LiAlPI [P6$_3$mc], -1% equibiaxial strain in (0001); PET-MAD-S 1.6 (machine-learned potential); energy relative to the unstrained cell: 0.959 meV/atom; mean in-plane stress, positive in tension: -0.554 GPa
ordered In$_{0.4}$Ga$_{0.4}$Al$_{0.2}$P [R3m]; PET-OMat-S (machine-learned potential); volume: 23.0 Å³ per atom